Calculated properties

lutetium-doped ZrO$_{2}$ in the polar Pca2_1 phase, Lu on 6.25% of cation sites with compensating V_O on 1.56% of O sites, (111) epitaxial film, biaxial strain of +2%, alloy modelled by one Zr$_{30}$Lu$_{2}$O$_{63}$ SQS, spatially uniform switching via a tetragonal structure / r2SCAN+rVV10 (remark: not checked against measurements; the tetragonal structure is distorted) / ferroelectric switching energy barrier 21.2 meV per formula unit / reaction energy of polarization switching, E$_{final}$ − E$_{initial}$, without dopant rearrangement 7.6 meV per formula unit / half the switched polarization along c 42.8 μC/cm² / out-of-plane P$_{s}$ 24.3 μC/cm²
amorphous In-Ga-Zn oxide (In:Ga:Zn = 1:4:1), O atom (bonded to 2 In, 1 Ga and 1 Zn; 3.77 Å from the defect) at an O vacancy holding one H (charge -1; as H on metal; the missing O was bonded to 2 Ga; nearest metals Ga at 1.9 Å, Ga at 2.3 Å, Zn at 2.6 Å, Ga at 2.9 Å and Zn at 3.0 Å) / HSE06 on r2SCAN geometries (remark: such values missed their lab check; a learned potential made the glass; metals trap two of the electrons, and in HSE06 such forms are almost never as stable as charge +1) / C_Q(¹⁷O) -2.75 MHz
intermediate for Ga-O bond breaking in Ga$_{2}$O$_{3}$ wet etching by aqueous F⁻ (cluster model GaCl$_{2}$(H$_{2}$O)-OGa(OH)$_{2}$(H$_{2}$O)), 3 further explicit waters, etchant at 1 mol/L, a path on which the metal first binds the new group; at this point: with the bond whole and a new group other than water on the metal / ωB97M-V/SMD//B3LYP-D4 / Wiberg bond order (WBO) of the gallium–oxygen bond to the leaving group 0.54 / IAO-derived charge of the gallium center 1.11 e / IAO-derived partial atomic charge on the O being displaced -0.84 e / Wiberg bond index (WBI) for the new Ga-F bond 0.53
pristine ruthenium (10$\bar{1}$0) surface, recoil ejection of Ru from the surface, out-of-plane outward kick to Ru, surface bonds 10 Ru-Ru, 0.68 Å below the highest atom, 0.92 nm² cell, T 0 K / r2SCAN molecular dynamics (remark: this method missed its lab check on differences between elements' cohesive energies; r2SCAN probably overstates the slab's magnetism) / recoil ejection threshold 8.65 eV / minimum recoil energy for ejection over the removal energy at frozen geometry 1.06
F-doped MgZnO$_{2}$ (Pmc2₁) with 1.56% of the O sites replaced by F (6.6×10²⁰ cm⁻³), ordered alloy, periodic array of neutral dopants, site beside 2 Mg and 2 Zn, at the undoped r2SCAN lattice, site symmetry m, no spin-orbit coupling / r2SCAN meta-GGA (remark: not checked against measurements; another form is close in energy, and other methods may prefer it) / Fermi energy above the conduction band edge for jellium doping of the pure host to the same electron density 0.754 eV
gaseous COBr, name: bromooxocarbon / G0W0@ωB97X-D3(BJ)//ωB97X-D3(BJ) (remark: not checked against measurements) / binding energy of occupied level 1, counted from the highest, with levels of like energy grouped 10.2 eV / binding energy of occupied level 2, counted from the highest, with levels of like energy grouped 11.3 eV / binding energy of occupied level 3, counted from the highest, with levels of like energy grouped 11.6 eV / binding energy of occupied level 4, counted from the highest, with levels of like energy grouped 15.0 eV / binding energy of occupied level 5, counted from the highest, with levels of like energy grouped 16.3 eV / binding energy of occupied level 6, counted from the highest, with levels of like energy grouped 16.8 eV
amorphous Ga-Zn oxide (Ga:Zn = 5:1), O atom (bonded to 2 Ga and 1 Zn; 3.15 Å from the defect) at interstitial H (charge +1; as a hydroxyl; nearest metals Ga at 2.3 Å, Zn at 2.4 Å, Zn at 2.8 Å, Ga at 3.0 Å and Ga at 3.3 Å) / HSE06 on r2SCAN geometries (remark: such values missed their lab check; a learned potential made the glass) / C_Q(¹⁷O) 5.65 MHz
α-cristobalite SiO2(101) with 4.9 single silanols per nm², C atom (in C12H34N4Zr; bonded to 3 H and N; C-N 1.46 Å; one of 3 alike) of reacted Zr(NEtMe)4 (turned into C12H34N4Zr (with H2 from the slab, on O)), coverage 0.61 per nm² / r2SCAN ΔSCF on r2SCAN+rVV10 geometries (remark: not checked against measurements; other products may be lower) / ΔE$_{B}$(C 1s) referenced to the mean of 4 C atoms bonded to 3 H and N in gas-phase TEMAZ 0.30 eV / initial-state part of the C 1s shift (relative to C bonded to 3 H and N in gaseous Zr(NEtMe)4, a mean over 4 such atoms) 0.93 eV / final-state (screening) part of the C 1s shift (relative to C bonded to 3 H and N in gaseous Zr(NEtMe)4, a mean over 4 such atoms) -0.63 eV